K$_{2}$Co$_{3}$V$_{2}$O$_{10}$H$_{2}$ [C2/m]; r2SCAN+U; gap slope with pressure -22.9 meV/GPa; theoretical gap slope with log volume 1.52 eV; theoretical least direct gap slope with log volume 1.48 eV; log moment slope with log volume 0.06; hydrostatic bulk modulus 66.6 GPa
CrB-type YSi [Cmcm]; r2SCAN meta-GGA; elastic constant (C11) 171 GPa; elastic constant (C12) 43.6 GPa; elastic constant (C13) 67.5 GPa; elastic constant (C22) 206 GPa; elastic constant (C23) 25.6 GPa; elastic constant (C33) 189 GPa
Pd$_{3}$NiAs$_{8}$ [R$\bar{3}$]; r2SCAN meta-GGA; elastic constant (C15) 3.2 GPa
Ir$_{3}$NbTa$_{2}$ [Imma]; r2SCAN meta-GGA; colour CIELAB (L*) 77; colour CIELAB (a*) 2; colour CIELAB (b*) -4; colour CIELAB (C*) 4
PdKCsH$_{4}$ [I$\bar{4}$m2]; r2SCAN shifted to the HSE06 gap; refractive index at 589 nm (across c) 1.78; refractive index at 589 nm (along c) 1.76
VO$_{2}$ [P2$_{1}$/c]; r2SCAN+U; magnetisation 0.38 T
HfScPSe [R3m]; r2SCAN meta-GGA; states at the Fermi level per eV per atom of its element (Sc 3d) 0.32; states at the Fermi level per eV per atom of its element (Hf 5d) 0.38; states at the Fermi level per eV per atom of its element (P 3p) 0.022; states at the Fermi level per eV per atom of its element (Se 4p) 0.027
TcFeNa$_{2}$F$_{8}$ [Cmmm]; r2SCAN+U; theoretical least direct gap 2.75 eV
TiBaSe$_{3}$ [C222$_{1}$]; r2SCAN+rVV10; nearest neighbours (Ti–Se) 2.41 Å; nearest neighbours (Ba–Se) 3.49 Å
SnPdRh [P6$_{3}$/mmc]; r2SCAN meta-GGA; permittivity at 633 nm (ε1) -1.8; permittivity at 633 nm (ε2) 15
MnSbS$_{3}$ [Pnma]; HSE06 hybrid DFT; theoretical band gap 0.60 eV
beta-FeBiO$_{3}$; r2SCAN+U; electron density of states mass 2.1 m_e; effective density of conduction states at 300 K 7.6e+19 per cm³; distance to the next conduction band of its spin 0.00 eV; hole mass 1.8 m_e; hole density of states mass 4.2 m_e; effective density of valence states at 300 K 2.2e+20 per cm³
Mg$_{2}$RaH$_{6}$ [P4/mmm]; r2SCAN meta-GGA; volume 14.5 Å³ per atom
ReAgF$_{6}$ [R$\bar{3}$]; r2SCAN shifted to the HSE06 gap; theoretical onset above band gap 0.11 eV; onset of direct absorption at 10 per μm 1.93 eV; direct absorption at 589 nm 9.9 per μm; efficiency of an ideal solar cell 0.5 μm thick by direct absorption 17.2 %
Ge$_{4}$SbTe$_{5}$ [Immm]; r2SCAN+rVV10; band centre from the Fermi level (filled shells, Sb 5p) -3.93 eV; electrons per atom (filled shells, Te 5s) 1.8; band centre from the Fermi level (filled shells, Te 5s) -11.94 eV; electrons per atom (filled shells, Te 5p) 4.1; band centre from the Fermi level (filled shells, Te 5p) -3.63 eV
Co$_{4}$ZnAgSe$_{8}$ [F$\bar{4}$3m]; r2SCAN meta-GGA (remark: metallic, and in good metals electrons carry most of the heat); bulk over shear modulus 3.15; longitudinal sound speed 4.50 km/s; transverse sound speed 2.12 km/s; mean sound speed 2.39 km/s; Debye temperature 268 K; minimum lattice thermal conductivity 0.69 W/(m K)